A Hf atom (in a molecule with no bond to the surface; bonded to 4 N) of intact adsorbed Hf(NEt2)4 on hydroxylated α-Al2O3(0001) surface with 15.3 bridging OH groups per nm² (surface concentration Γ = 0.73 nm⁻²) was studied in r²SCAN on r²SCAN+rVV10 geometries, where its Bader charge of Hf (ground state) equals 2.33 e, its Bader charge of Hf (with the core hole, counting its charge) equals 2.31 e and its adsorbate's gain of Bader electrons with the core hole (which overstates the charge transfer) equals 0.07.
Within ωB97M-V/SMD//B3LYP-D4, the intermediate in the aqueous oxidation of the Si-Si bond of Si(OH)-Si at a corner of a ten-atom cage cut from silicon and capped with H, as on a (111) face (a cluster model of silicon) by H2O2 with HCl (3 further explicit waters, etchant at 1 mol/L, its parts already together, multistep oxidation; at this point: adduct) is found to have a Si-Si Wiberg bond order (bond to the leaving group) of 0.94, an intrinsic atomic orbital charge on the central Si of 0.69 e and an intrinsic atomic orbital charge on the leaving Si of 0.18 e.
the gas-phase addition MoO2(acac)2 + Si2H6 → Mo(SiH3O)2(acac)2 (acac: acetylacetonate) was studied in ωB97M-V//ωB97X-D3(BJ) (remark: not checked against measurements), where its reaction enthalpy at 298 K equals -262.7 kJ/mol, its Gibbs energy of reaction at 100 °C and 1 bar equals -206.6 kJ/mol, its Gibbs energy of reaction at 200 °C and 1 bar equals -189.9 kJ/mol, its Gibbs energy of reaction at 300 °C and 1 bar equals -173.1 kJ/mol and its Gibbs energy of reaction at 400 °C and 1 bar equals -156.2 kJ/mol.
A complex of hafnium-site yttrium and hydrogen at an interstitial site in polar orthorhombic hafnium(IV) oxide [#29] (charge +1, spin 1/2, about C1 symmetry, nucleus: O with 2 Hf at 2.10 to 2.15 Å, 1 O at 2.36 Å and 1 Y at 2.39 Å, with the most spin) was studied in HSE06 (remark: the electron may be partly the host's own), where its principal ¹⁷O hyperfine value (smallest in size) equals 48.4 MHz, its principal ¹⁷O hyperfine value (middle in size) equals 49.8 MHz, its principal ¹⁷O hyperfine value (largest in size) equals -249 MHz and its core-polarization part of the isotropic ¹⁷O hyperfine coupling equals 85.1 MHz.
Within r2SCAN, cleavage fracture on (11-20) planes in trigonal silicon(IV) oxide [#152] (α-quartz, corrugated cleavage surfaces interlocking by 1.05 Å, both O-terminated) is found to have a traction (at a rigid opening of 0.15 Å) of 31.0 GPa, a traction (at a rigid opening of 0.3 Å) of 47.0 GPa, a traction (at a rigid opening of 0.45 Å) of 53.8 GPa, a traction (at a rigid opening of 0.56 Å) of 55.0 GPa, a traction (at a rigid opening of 0.6 Å) of 54.9 GPa and a traction (at a rigid opening of 0.8 Å) of 51.1 GPa.
H diffusion along the coincidence interface of Cu(111) with N-terminated wurtzite AlN(000-1) (matched at 13:9 surface cells, rotated by 13.9°, AlN strained by -2.2% and -2.2%) was studied in RPBE (remark: the same calculation in r2SCAN missed its lab check; an idealized interface; some host atoms leave their sites in the lowest form; the cell's two interfaces act on each other across the thin layer), where its activation energy including any defect formation (along [-101]) equals 1.18 eV, its activation energy including any defect formation (along [1-21]) equals 1.18 eV, its activation energy in the easiest direction minus the bulk's equals 0.87 eV and its activation energy in the easiest direction minus the bulk's, plus the segregation energy equals -0.35 eV.
An O atom (bonded to 1 In and 3 Zn; 3.19 Å from the defect) at an O vacancy holding two H (charge +2; as one H on metal and a hydroxyl; the missing O was bonded to 2 In and 2 Zn; nearest metals Zn at 1.9 Å, In at 2.4 Å, Zn at 2.7 Å, In at 2.7 Å and Zn at 3.1 Å) in amorphous In-Zn oxide (In:Zn = 1:2) was studied in HSE06 on r²SCAN geometries (remark: such values missed their lab check; a learned potential made the glass), where its quadrupole coupling C_Q of ¹⁷O equals -3.09 MHz.
Within transition-state theory on rev-vdW-DF2//r²SCAN+rVV10, the reaction HfCl4 → HfCl3* + Cl* (dissociative adsorption) on m-WO3(001) (clean) (surface cell area 1.08 nm²) (remark: r2SCAN+rVV10 missed its lab check on barriers; the saddle may be that of another motion; this method's largest rise lies between other states) is found to have a log10 of the rate constant of crossing the barrier in s⁻¹ (from the adsorbed state, 100 °C) of 5.9, a log10 of the rate constant of crossing the barrier in s⁻¹ (from the adsorbed state, 200 °C) of 7.2, a log10 of the rate constant of crossing the barrier in s⁻¹ (from the adsorbed state, 300 °C) of 8.0 and a log10 of the rate constant of crossing the barrier in s⁻¹ (from the adsorbed state, 400 °C) of 8.6.
the gas-phase dissociative electron attachment e⁻ + Hf(NMe2)(OH)3 → Hf(OH)3 + NMe2⁻ was studied in CCSD(T)//ωB97X-D3(BJ) (remark: not checked against measurements), where its thermochemical threshold energy at 0 K equals 3.48 eV.
Within HSE06 at r²SCAN's lattice, a complex of gallium-site silicon and a nitrogen self-interstitial in gallium mononitride (Cs-symmetric defect, net charge +1) is found to have a bond length N-N (at the defect) of 1.342 Å and a bond length Si-N (the shortest at the defect) of 1.688 Å.
CH3CCH(ads) → CH3CC(ads) + H(ads) on RuAl(110) with mixed Al/Ru termination was studied in harmonic transition-state theory on r²SCAN+rVV10//rev-vdW-DF2 (remark: the same calculation in rev-vdW-DF2 missed its lab check on barriers; the slab's lower magnetic state isn't used), where its log10 of the forward rate constant in s⁻¹ (200 °C) equals 3.8, its log10 of the forward rate constant in s⁻¹ (300 °C) equals 5.7, its log10 of the forward rate constant in s⁻¹ (400 °C) equals 7.1, its log10 of the backward rate constant in s⁻¹ (300 °C, per site at unit coverages) equals 6.1 and its log10 of the reaction probability per collision from the gas (300 °C) equals 0.0.
Within HSE06 on r²SCAN geometries, a Ga atom (bonded to 4 O; 3.41 Å from the defect) at an O vacancy holding two H (charge +2; as one H on metal and a hydroxyl; the missing O was bonded to 1 In and 2 Zn; nearest metals Zn at 1.9 Å, Zn at 2.0 Å, In at 2.1 Å, In at 3.3 Å and Ga at 3.4 Å) in non-crystalline In–Ga–Zn oxide with [In]:[Ga]:[Zn] = 3:1:2 (remark: such values missed their lab check; a learned potential made the glass) is found to have a quadrupole coupling C_Q of ⁷¹Ga of 22.1 MHz.
The band of the antisymmetric Rh-O stretch of O bonded to C and three Rh (mixed with the skeletal bend at Rh bonded to O and 9 Rh; the higher in wavenumber of 2 such; one mode per cell) at the reacting site before the step OMe* + H* → MeOH (earlier: MeOH dissociates at a bond to H) on clean Rh(111) (1.0 nm² supercell) was studied in r²SCAN+rVV10 (remark: not checked against measurements), where its infrared intensity (per cell, field normal to the surface) equals 0.2 km/mol.
The reaction HBr(g) → Br(surface) + 1/2 H2(g) on Br-covered GaAs(110) at a coverage of 11.8 Br atoms/nm², starting from the clean surface (surface unit cell of 1.35 nm²) was studied in RPBE//r²SCAN+rVV10 (remark: r2SCAN+rVV10 missed its lab check on metals; a rebuilt layer, which a real surface needn't reach), where its mean reaction energy (from zero up to this coverage) equals -0.49 eV.
Within LAK with a full core hole on r²SCAN geometries, an O atom (of a hydroxyl; neighbours Ga at 1.87 Å (which has 4 O), Ga at 2.15 Å (5 O), In at 2.34 Å (6 O); H at 0.995 Å; 1.0 Å from the defect) at interstitial H (charge +1; as a hydroxyl; nearest metals Ga at 2.2 Å, Zn at 2.4 Å, Ga at 2.7 Å, In at 2.8 Å and In at 2.9 Å) in non-crystalline In–Ga–Zn oxide with [In]:[Ga]:[Zn] = 1:4:1 (remark: such values missed their lab check; a learned potential made the glass) is found to have a shift of the onset of the O K-edge absorption (relative to the same atom without the defect) of 2.03 eV and a shift of the centroid of the O K-edge absorption (relative to the same atom without the defect) of 1.00 eV.
Within LAK on r²SCAN geometries, a Ga atom (neighbours O at 1.88, 1.89, 1.90, 2.04 and 2.09 Å; nearest metal In at 3.13 Å; 2.39 Å from the defect) at interstitial H (charge +1; as a hydroxyl; nearest metals Zn at 2.3 Å, Ga at 2.4 Å, In at 2.6 Å, Ga at 3.0 Å and In at 3.0 Å) in non-crystalline In–Ga–Zn oxide with [In]:[Ga]:[Zn] = 3:2:1 (remark: such values missed their lab check; a learned potential made the glass) is found to have a quadrupole coupling C_Q of ⁷¹Ga of 18.1 MHz and a field-gradient asymmetry η of 0.62.